With r2SCAN, we obtain for the (1 1 0) surface plane of CrRuIrGa in F-43m (10.5 Å thin film) (remark: not the ground state; doubtful) a workfunction of 4.63 eV.

Calculations on a film with its surfaces parallel to the (101) planes of TaAu (slab thickness ca. 12 Å, Miller indices {111} in the underlying cubic lattice, Nb substitution at the outermost Ta positions) with HSE06 yield a calculated band gap Eg of 0.00 eV.

With r2SCAN+D3(BJ)-ATM+SOC, we obtain for the (0 0 1) surface plane of La3Bi2Te in Immm (13.8 Å thin film) a workfunction of 3.28 eV.

Calculations on the (0 0 1) surface plane of Sr2Pd2In3 in C2/m (20.9 Å thin film) with r2SCAN yield a density of states within about 0.2 eV of the Fermi energy of 0.487 states/eV per atom.

Calculations on a neutral Ba-on-Bi antisite (Ba_Bi) in BaAu3Bi3 in P6_3/m (supercell size: 28 atoms, reference: pure elements) with LDA (remark: doubtful: it includes the strain energy of another functional's geometry) yield a ΔEf of -1.91 eV.

Calculations on FePt3 in P4/mmm with OFR2 yield a density of states within about 0.4 eV of the Fermi energy of 0.873 states/eV per atom and a largest atomic spin magnetic moment of 3.367 Bohr magnetons. When FePt3 (Pm-3m) is measured, the ordered moment is 3.3 μB (for Fe).

Calculations on ordered Sn0.375Ge0.4375Si0.1875 in Pm with r2SCAN yield a lattice constant a of 7.307 Å, a lattice parameter b of 4.216 Å and a cell parameter along the c axis of 13.86 Å.

With PET-OMat-S (machine-learned potential), we obtain for Cr3W4CN6 in P3m1 a C11 of 527.1 GPa, a C12 of 150.4 GPa, a C13 of 123.3 GPa, a C33 of 657.5 GPa and a C44 of -62.61 GPa.